First-principles data

rSCAN predicts that Mo2TiN3 (space group P2/m) has an electronic DOS in a window of about ±0.4 eV centered on the Fermi energy of 0.629 states/eV per atom.

r2SCAN+rVV10 predicts that Hf<sub>5</sub>S<sub>6</sub>Se<sub>2</sub>Te<sub>2</sub> (space group Cm) (ε_[100] = -1%, uniaxial) (remark: doubtful) has an electronic DOS in a window of about ±0.4 eV centered on the Fermi energy of 0.088 states/eV per atom.

PBE predicts that Zr5Bi3Sb (space group P63/mcm) has an electronic DOS in a window of about ±0.4 eV centered on the Fermi energy of 0.652 states/eV per atom.

PBEsol gives MoMnZnAl<sub>9</sub> (space group P-6m2) an electronic DOS in a window of about ±0.4 eV centered on the Fermi energy of 0.459 states/eV per atom, a spin polarization near the Fermi level of -11.00 % and a maximum spin magnetic moment on a single atom of 1.542 Bohr magnetons.

PBE+D3(BJ) gives NbTi<sub>2</sub>MoS<sub>8</sub> (space group P-6m2) an electronic DOS in a window of about ±0.4 eV centered on the Fermi energy of 0.403 states/eV per atom.

PBE+D3(BJ) predicts that hexagonal WMo2ReSe8 (space group P-6m2) ((0001)-plane biaxial strain: +2%, cell clamped out of plane) (remark: doubtful: the average over energy may be far from the value at the Fermi level itself, and can even change the other way) has an electronic DOS in a window of about ±0.4 eV centered on the Fermi energy of 0.264 states/eV per atom.

LDA gives BiGaSe<sub>2</sub>Te (space group P3m1) (at p = 1.5 GPa) an electronic DOS in a window of about ±0.4 eV centered on the Fermi energy of 0.238 states/eV per atom.

PBE predicts that TaNb<sub>2</sub>W<sub>3</sub>C<sub>5</sub> (space group Cm) (biaxially strained by +2% in the (010) plane) has an electronic DOS in a window of about ±0.4 eV centered on the Fermi energy of 0.409 states/eV per atom.

GFN1-xTB (tight binding) gives W3ReS4Se4 (space group P3m1) (remark: doubtful: it relaxed to a cell whose proportions differ from the given one's by over 8%) an electronic DOS in a window of about ±0.4 eV centered on the Fermi energy of 0.234 states/eV per atom.

PBE predicts that La<sub>2</sub>NiIn<sub>5</sub>Ga<sub>5</sub> (space group I-4m2) (+1.6% biaxial strain in (001), no Poisson relaxation) has an electronic DOS in a window of about ±0.4 eV centered on the Fermi energy of 0.398 states/eV per atom, an energy relative to the unstrained structure of 4.418 meV/atom and a mean in-plane stress (negative in compression) of 1.752 GPa.

vdW-DF-cx gives ordered TiSi<sub>0.625</sub>Ge<sub>0.375</sub> (space group P2/m) an electronic DOS in a window of about ±0.4 eV centered on the Fermi energy of 0.563 states/eV per atom.

LDA gives Hf<sub>2</sub>NbTiO<sub>8</sub> (space group P-42m) (remark: doubtful: the run may have ended in a false, metastable or unconverged electronic or spin state) an electronic DOS in a window of about ±0.4 eV centered on the Fermi energy of 0.367 states/eV per atom and a maximum spin magnetic moment on a single atom of 0.000 Bohr magnetons.

r2SCAN gives ZrTiN2 (space group P3m1) an electronic DOS in a window of about ±0.4 eV centered on the Fermi energy of 0.378 states/eV per atom.

PBEsol predicts that ZrNb<sub>5</sub>N<sub>6</sub> (space group C2/m) has an electronic DOS in a window of about ±0.4 eV centered on the Fermi energy of 0.449 states/eV per atom.

r2SCAN gives RuIrCu<sub>6</sub>Al<sub>8</sub> (space group Cmmm) an electronic DOS in a window of about ±0.4 eV centered on the Fermi energy of 0.271 states/eV per atom.

PBE+D3(BJ) gives Ti3ReS8 (space group P-6m2) (remark: doubtful) an electronic DOS in a window of about ±0.4 eV centered on the Fermi energy of 0.413 states/eV per atom and a spin polarization near the Fermi level of 2.90 %.

SCAN gives thiospinel CuRh<sub>2</sub>S<sub>4</sub> (remark: doubtful) an electronic DOS in a window of about ±0.4 eV centered on the Fermi energy of 0.495 states/eV per atom.

r2SCAN predicts that ScNi<sub>6</sub>AsP<sub>3</sub> (space group P-6m2) (ε_[0001] = +1.2%, uniaxial) has an electronic DOS in a window of about ±0.4 eV centered on the Fermi energy of 0.515 states/eV per atom.

PBEsol predicts that WNiSi (space group Amm2) has an electronic DOS in a window of about ±0.4 eV centered on the Fermi energy of 0.592 states/eV per atom.

r2SCAN gives Co<sub>3</sub>IrSi<sub>8</sub> (space group Cmmm) (at p = 4 GPa) an electronic DOS in a window of about ±0.4 eV centered on the Fermi energy of 0.304 states/eV per atom.

GFN1-xTB (tight binding) predicts that Si<sub>7</sub>C<sub>3</sub>Ge<sub>4</sub> (space group R3m) (biaxially strained by -1% in the (0001) plane) has an electronic DOS in a window of about ±0.4 eV centered on the Fermi energy of 0.115 states/eV per atom.

PBE predicts that TaSSe (space group P-3m1) (P-3m1 ordered phase, 10% dissimilar pairs) (remark: doubtful) has an electronic DOS in a window of about ±0.4 eV centered on the Fermi energy of 0.640 states/eV per atom.

PBE gives Ti3TaNi2Al6 (space group P2/m) an electronic DOS in a window of about ±0.4 eV centered on the Fermi energy of 0.610 states/eV per atom.

PBE gives hexagonal Laves phase HfFe<sub>2</sub> an electronic DOS in a window of about ±0.4 eV centered on the Fermi energy of 0.846 states/eV per atom, a spin polarization near the Fermi level of -6.19 % and a maximum spin magnetic moment on a single atom of 1.857 Bohr magnetons.